Simulation summary

(101) surface of α-cristobalite SiO$_{2}$ with a single-silanol density of 4.9 nm⁻², Sb atom (in C6H18BiClSbSi2; bonded to 2 Si and Bi) of the adsorbed product of the step O-BiCl2* + Sb(SiMe3)3 → O-BiCl(Sb(SiMe3)2)* + SiMe3Cl (earlier: BiCl3 binds at O-H and loses Cl as HCl), adsorption density 0.61 nm⁻²
functional: r2SCAN ΔSCF on r2SCAN+rVV10 geometries
remark: its lab check passed, but had no case like this; its calibration, in a metal, may not carry over; the product may have lower forms; less sure, as electrons probably drifted into a level that the hole pulls down
Sb 3d5/2 binding energy (referenced to the vacuum level of the adsorbate-free surface, calibrated to one measured line): 533.15 eV

bare Cu(111), Sb atom (in H2Sb; bonded to 2 H, and to 3 Cu of the surface) of reacted SbH3 (split into H2Sb (on Cu) and H (on Cu)), coverage 1.14 per nm²
functional: r2SCAN ΔSCF on r2SCAN+rVV10 geometries
remark: its lab check passed, but had no case like this; its calibration, in a metal, may not carry over; other products may be lower
Sb 3d5/2 core-level binding energy (CLBE, Fermi-level reference, aligned to one measured peak): 528.10 eV

hydroxylated monoclinic HfO2(-111), with 2.3 terminal OH and 2.3 bridging OH per nm², Sb atom (in C4H12N2Sb; bonded to 2 N, and to O of the surface) of the adsorbed product of the step O-H* + Sb(NMe2)3 → O-Sb(NMe2)2* + HNMe2, coverage 0.76 per nm²
functional: PBEsol ΔSCF on r2SCAN+rVV10 geometries
remark: its lab check passed, but had no case like this; its calibration, in a metal, may not carry over; the product may have lower forms; less sure, as electrons probably drifted into a level that the hole pulls down
Sb 3d5/2 binding energy (referenced to the vacuum level of the adsorbate-free surface, calibrated to one measured line): 535.19 eV